Calculated properties

Calculations on Re_Pd substitutional defect in amorphous Pd<sub>80</sub>Si<sub>20</sub> (mean over sites) with r2SCAN (remark: not checked against measurements; a learned potential made the glass; some hops differ from the host atom's; only 1 site gave a value; sites were chosen for an easy hop of the host's atom) yield a binding energy to a neighbouring Pd vacancy (positive if they attract) of -0.27 eV. Calculations on Hf_Pd substitutional defect in amorphous Pd<sub>80</sub>Si<sub>20</sub> (mean over sites) with r2SCAN (remark: not checked against measurements; a learned potential made the glass; some hops differ from the host atom's; sites were chosen for an easy hop of the host's atom) yield a binding energy to a neighbouring Pd vacancy (positive if they attract) of -0.01 eV. Calculations on Sn on Pd's site in amorphous Pd80Si20 (mean over sites) with PBEsol on r2SCAN geometries (remark: not checked against measurements; a learned potential made the glass; some hops differ from the host atom's; sites were chosen for an easy hop of the host's atom) yield a binding energy to a neighbouring Pd vacancy (positive if they attract) of 0.24 eV.